At the HSE06 ΔSCF on r2SCAN+rVV10 geometries level, a surface Hf atom (bonded to 6 O, and to Cl of the adsorbate; 1.6 Å below the adsorbate-free surface's top heavy atom; one of 2 alike) beside the adsorbed product of the step O-H* + TaCl5 → O-TaCl4* + HCl on hydroxylated m-HfO2(-111) with terminal and bridging OH coverages of 2.3 and 2.3 nm⁻² (surface coverage 0.76 nm⁻²) (remark: its lab check passed, but had no case like this; its calibration, in a metal, may not carry over; the product may have lower forms; less sure for a transition metal in a compound) shows a Hf 4f7/2 BE (vs. E_vac of the adsorbate-free surface, one-point calibration to experiment) of 21.56 eV.

According to RPBE//rev-vdW-DF2, the reaction NbH3Cp2(g) + 2 SiCl4(g) + 23/6 H2(g) → NbSi2(s) + CpH(g) + 5/3 CH3CCH(g) + 8 HCl(g) (remark: this method missed its lab check, putting depositions too far uphill) has a ZPE-uncorrected reaction energy (electronic energies only) of 6.46 eV, a Gibbs reaction energy at 200 °C, all gases at 1 bar each of 3.29 eV, a Gibbs reaction energy at 300 °C, all gases at 1 bar each of 2.61 eV and a Gibbs reaction energy at 400 °C, all gases at 1 bar each of 1.95 eV.

At the RPBE//rev-vdW-DF2 level, the HCl/CoSi(100) adsorption system (Co/Si-terminated, precovered with 16.2 Si atoms nm⁻²) (slab cell with a surface area of 1.17 nm²) (remark: the same calculation in rev-vdW-DF2 missed its lab check on clean surfaces; the surface itself rearranges; the layer rearranges into a lower form than its reference; the layer is metastable; it binds differently on the clean surface) shows an adsorption energy difference from the bare surface (positive if weaker) of -0.40 eV.

According to PBE0-D3(BJ)//ωB97X-D3(BJ), the gas-phase dissociative ionization e⁻ + PH(iPr) → P(iPr)⁺ (rearranged) + H + 2 e⁻ (remark: not checked against measurements) has a thermochemical reaction threshold ΔE(0 K) of 11.01 eV.

At the r²SCAN level, oxygen atom at a regular site near the amorphous HfO2/amorphous InGaZn4O7 interface (0.8 Å into the amorphous HfO2 from interface 2, total charge +1, reaction: O-H → H on another O, sought towards the channel's middle) (remark: one path at one site in one model; not checked against measurements) shows an activation barrier in the forward direction of 0.18 eV, an E_a,rev of 0.16 eV and a total-energy change from initial to final state of 0.01 eV.

According to ωB97M-V/C-PCM//B3LYP-D4 with no outer waters, the aqueous equilibrium [Hf(OH)2(H2O)6]²⁺ + NH2OH ⇌ [Hf(NH2O)(OH)(H2O)5]²⁺ + 2 H2O (ligand, in any protonation state: hydroxylamine) (remark: not checked against measurements, and ωB97M-V/SMD's mean absolute error on binding constants is 8.1 log units) has a common logarithm of the reaction equilibrium constant at 25 °C of 5.7.

At the r2SCAN + a Boltzmann size-effect model level, CrB-type ScSi (Fuchs–Sondheimer p = 0, no grain-boundary scattering, averaged over orientations) (remark: not checked against measurements; its bulk resistivity comes from a calculation that missed its lab check) shows a 295 K resistivity of a square nanowire, 5 nm × 5 nm cross-section of 88.6 micro-ohm cm, a 295 K resistivity of a square nanowire, 10 nm × 10 nm cross-section of 58.1 micro-ohm cm, a 295 K resistivity of a square nanowire, 20 nm × 20 nm cross-section of 42.8 micro-ohm cm and a 295 K resistivity of a square nanowire, 50 nm × 50 nm cross-section of 34.1 micro-ohm cm.

According to GGA-PBEsol, lanthanum-doped wurtzite Al0.67Sc0.33N (8.33% of cation sites) (fully relaxed, one Al28Sc16La4N48 SQS, uniform switching through the layered hexagonal (P6_3/mmc) structure) (remark: not checked against measurements) has an activation barrier for ferroelectric switching of 113.9 meV per formula unit, an energy of the polarization-reversed state with respect to the starting state, for a fixed dopant arrangement of 10.7 meV per formula unit and a P_s = ΔP/2 along the c axis of 102.5 μC cm⁻².

At the r²SCAN level, the intrinsic I_1 fault on the (0001) plane in Ru (P63/mmc, No. 194) (ε_zz = +3% (z ∥ plane normal), enthalpy at the corresponding fixed σ_zz) (remark: rough) shows a normal displacement across the fault (positive for expansion) of 0.04 angstrom.

At the rev-vdW-DF2 level, CH3C(C)(CH2)NH2 adsorbed on the Mo/N-terminated (001) surface of β-Mo2N (remark: this method missed its lab check) shows a formation energy taking CH4(g), NH3(g) and H2(g) as reference states of 2.09 eV.

According to rev-vdW-DF2, CNH2 adsorbed on Si-terminated ZrSi2(021) (axes c < a < b) (remark: this method missed its lab check) has a formation energy taking CH4(g), NH3(g) and H2(g) as reference states of 1.49 eV.

According to r²SCAN, GaAs (F-43m) with Be replacing 1.56% of the Ga atoms (3.4×10²⁰ cm⁻³) (neutral dopant in a -43m configuration, repeated periodically, cell clamped at the dopant-free r2SCAN lattice) (remark: not checked against measurements) has an average bond length around Be of 2.294 angstrom, a displacement of the Be atom from its ideal lattice site of 0.00 angstrom and a mean radius R_1 of the replaced atom's first coordination shell in the dopant-free host of 2.454 angstrom.

According to optB86b-vdW, a bilayer of WSSe (Se-W-S from the bottom) on MoSSe (Se-Mo-S from the bottom) in AbA BaB stacking (registry given bottom first, anions in caps, strained to a shared lattice constant a) (remark: not checked against measurements) has an E_v vs. top-surface vacuum level of -5.925 eV and a conduction band edge with respect to the vacuum level above the slab of -5.148 eV.

According to r²SCAN, an O atom (bonded to 1 In, 2 Ga and 1 Zn; 3.51 Å from the defect) at an O vacancy holding two H (charge +2; as one H on metal and a hydroxyl; the missing O was bonded to 2 In and 1 Ga; nearest metals In at 2.1 Å, In at 2.4 Å, Ga at 2.4 Å, Ga at 3.2 Å and Zn at 3.5 Å) in amorphous phase of In-Ga-Zn-O with 3:1:2 cation stoichiometry (remark: such values missed their lab check; a learned potential made the glass) has a ¹⁷O quadrupolar coupling constant C_Q of -2.31 MHz and an EFG tensor asymmetry of 0.45.

At the r2SCAN + Landauer transport level, the Σ57 (445)[1-10] symmetric tilt grain boundary in CsCl-type NiAl (remark: this method missed its lab check on pure metals' clean boundaries) shows an AR of 0.657 fΩ m², a ⟨R⟩, average electron reflection probability of 41.4 % and a ballistic Landauer conductance per unit area of 0.6301 ×10¹⁵ S/m².

According to r²SCAN, fluorine substituting for oxygen in amorphous indium gallium oxide with In:Ga = 2:1 (O site initially coordinated by four In (2.12, 2.15, 2.24, 2.26 Å), Fermi level at the CBM, chemical potentials from ½F2 and ½O2) (remark: a learned potential made the glass; not checked against measurements; one site in one model) has an E^f (q = +1) of -1.24 eV.